First-principles data

Task: estimate the r2SCAN+rVV10 result for C4HfZr3 in Pm-3m (remark: doubtful: it includes the strain energy of another functional's geometry).
Answer: mixing enthalpy with respect to Fm-3m ZrC and Fm-3m HfC 4.442 meV per atom

Q: What does LDA give for C4Hf3Zr in Pm-3m (remark: doubtful: it includes the strain energy of another functional's geometry)?
A: The mixing enthalpy with respect to Fm-3m ZrC and Fm-3m HfC is 4.681 meV per atom.